With GLLB-SC, we obtain for monoclinic Cd2Zn2Se3Te (Cm) a calculated VBM–CBM gap of 0.96 eV.